- Cl3NiO2 (Pc): r²SCAN+U magnetization M 0.00 μB per atom
- Rb2TeS2 (C2/c): r²SCAN+rVV10 magnetization M 0.00 μB per atom